Computed values

orthorhombic AlCoGe [Imma] | PBEsol+DMFT | maximum long-time d-shell magnetic moment in the paramagnetic phase: 0.125 Bohr magnetons | highest instantaneous on-site magnetic moment of the d electrons: 1.329 Bohr magnetons | quasiparticle mass enhancement: 1.214
HfWMn4 [F-43m], +4.5% uniaxial strain along [111] | OFR2 (remark: doubtful: the average over energy may be far from the value at the Fermi level itself, and can even change the other way) | DOS near E_F (about ±0.2 eV): 1.565 states/eV per atom
Ca2ScTaO6 [P4/mmm] | SevenNet-0 (machine-learned potential) | softest optical mode frequency at q = 0 (negative if unstable): -141.3 cm⁻¹
CeIr3B [Pm-3m], -2.4% biaxial strain in the (001) plane | GGA-PBEsol | largest single-site spin moment (m_max): 0.079 Bohr magnetons | E(ε) − E(0): 24.13 meV per atom | average in-plane stress (σ_xx + σ_yy)/2 (tensile > 0): -11.06 GPa
rhombohedral Pb₃Ge₁₂Si [R3m] | PET-MAD-S 1.6 (machine-learned potential) | ΔH_f: 0.16 eV per atom
tetragonal Ga₂ZnCuIr₄ [P4/mmm] | HSE (remark: doubtful: it includes the strain energy of another functional's geometry) | ΔH_f: -0.39 eV per atom
monoclinic CuAg₈ [C2/m] | PET-OMat-S (machine-learned potential) | softest optical mode frequency at q = 0 (negative if unstable): 45.99 cm⁻¹
Nb3Cr [P63/mmc] | AM05 (remark: doubtful: it includes the strain energy of another functional's geometry) | ΔH_f: 0.16 eV per atom